1. alpha-Al2O3, interstitial nickel (Ni_i), charge +2, spin 1, about S6 symmetry, nucleus: O with 4 Al at 1.90 to 2.08 Å and 1 Ni at 1.97 Å, 1.97 Å from the atom with the most spin, mean of 6 alike: HSE06 hybrid DFT isotropic ¹⁷O HFCC -20.7 MHz, axial component of the ¹⁷O hyperfine tensor, (A∥ − A_iso)/2 -6.76 MHz, oxygen-17 quadrupole coupling constant (QCC) 2.13 MHz, EFG asymmetry parameter η 0.38, spin-up minus spin-down electron count in the atom's Voronoi cell 0.060 electrons, s contribution to the site's PAW-sphere spin magnetisation 0.005 electrons
2. MgO [#225], hafnium-for-magnesium substitution (Hf_Mg), charge 0, spin 1, about C2h symmetry, nucleus: O with 5 Mg at 2.04 to 2.13 Å and 1 Hf at 2.19 Å, 2.19 Å from the atom with the most spin, mean of 2 alike: HSE06 hybrid DFT isotropic ¹⁷O HFCC -8.54 MHz, axial component of the ¹⁷O hyperfine tensor, (A∥ − A_iso)/2 -3.38 MHz, oxygen-17 quadrupole coupling constant (QCC) -0.94 MHz, EFG asymmetry parameter η 0.88, spin-up minus spin-down electron count in the atom's Voronoi cell 0.076 electrons, s contribution to the site's PAW-sphere spin magnetisation 0.002 electrons
3. alpha-quartz SiO2, hafnium-nitrogen pair (Hf_Si–N_O), charge +1, spin 1, about C1 symmetry, nucleus: O with 2 Si at 1.59 to 1.62 Å, 2.72 Å from the atom with the most spin: DD-PBE0 on HSE06 geometries isotropic ¹⁷O HFCC -1.33 MHz, axial component of the ¹⁷O hyperfine tensor, (A∥ − A_iso)/2 -2.29 MHz, oxygen-17 quadrupole coupling constant (QCC) -5.38 MHz, spin-up minus spin-down electron count in the atom's Voronoi cell 0.025 electrons
4. β-Ga2O3 [C2/m], Hg on Ga's site, charge +1, spin 1, on the Ga site with 6 O at a mean 2.00 Å, about Cs symmetry, nucleus: O with 3 Ga at 1.89 to 2.13 Å and 1 Hg at 2.14 Å, 2.14 Å from the atom with the most spin: r²SCAN on HSE06 geometries (remark: in a test radical the isotropic part was over 25% off the all-electron value) isotropic ¹⁷O HFCC -29.1 MHz, axial component of the ¹⁷O hyperfine tensor, (A∥ − A_iso)/2 -21.4 MHz
5. polar orthorhombic HfO2 [#29], titanium-for-hafnium substitution (Ti_Hf), charge +2, spin 1, about C1 symmetry, nucleus: O with 3 Hf at 2.02 to 2.22 Å, 2.66 Å from the atom with the most spin: DD-PBE0 on HSE06 geometries (remark: a lower, rearranged state exists; the electron may be partly the host's own) isotropic ¹⁷O HFCC -4.60 MHz, axial component of the ¹⁷O hyperfine tensor, (A∥ − A_iso)/2 -5.02 MHz, oxygen-17 quadrupole coupling constant (QCC) 1.99 MHz, spin-up minus spin-down electron count in the atom's Voronoi cell 0.063 electrons
6. ordered Hf0.5Zr0.5O2 [#7], lanthanum-yttrium pair (La_Zr–Y_Hf), polar orthorhombic phase, Hf and Zr in alternate (001) planes, charge -1, spin 1/2, about C1 symmetry, nucleus: O with 1 Hf at 2.06 Å, 1 O at 2.08 Å, 1 Zr at 2.13 Å and 1 La at 2.33 Å, with the most spin: PBEsol on HSE06 geometries (remark: this charge is never the stable one) isotropic ¹⁷O HFCC -35.4 MHz, axial component of the ¹⁷O hyperfine tensor, (A∥ − A_iso)/2 -69.4 MHz, oxygen-17 quadrupole coupling constant (QCC) -6.87 MHz, spin-up minus spin-down electron count in the atom's Voronoi cell 0.434 electrons
7. HfSiO4 [I41/amd], N on O's site next to P on Si's site, charge +1, spin 1/2, about Cs symmetry, nucleus: O with 1 P at 1.54 Å and 2 Hf at 2.18 to 2.42 Å, 2.42 Å from the atom with the most spin: DD-PBE0 on HSE06 geometries isotropic ¹⁷O HFCC 0.40 MHz, axial component of the ¹⁷O hyperfine tensor, (A∥ − A_iso)/2 -3.49 MHz, oxygen-17 quadrupole coupling constant (QCC) -5.42 MHz, spin-up minus spin-down electron count in the atom's Voronoi cell 0.018 electrons
8. monoclinic ZrO2, iridium-for-zirconium substitution (Ir_Zr), charge 0, spin 1/2, about C1 symmetry, nucleus: O with 1 Ir at 2.12 Å and 3 Zr at 2.18 to 2.41 Å, 2.12 Å from the atom with the most spin: HSE06 hybrid DFT isotropic ¹⁷O HFCC -4.07 MHz, axial component of the ¹⁷O hyperfine tensor, (A∥ − A_iso)/2 -4.15 MHz, oxygen-17 quadrupole coupling constant (QCC) -4.29 MHz, EFG asymmetry parameter η 0.30, spin-up minus spin-down electron count in the atom's Voronoi cell 0.021 electrons, net p-electron spin within the atom's projector augmented-wave sphere 0.012 electrons
9. rutile TiO2 [#136], iron-for-titanium substitution (Fe_Ti), charge -1, spin 5/2, about D2h symmetry, nucleus: O with 2 Ti at 1.90 to 1.91 Å and 1 Fe at 2.02 Å, 2.02 Å from the atom with the most spin, mean of 2 alike: PBEsol on HSE06 geometries isotropic ¹⁷O HFCC -11.1 MHz, axial component of the ¹⁷O hyperfine tensor, (A∥ − A_iso)/2 -1.28 MHz, oxygen-17 quadrupole coupling constant (QCC) -2.07 MHz, spin-up minus spin-down electron count in the atom's Voronoi cell 0.088 electrons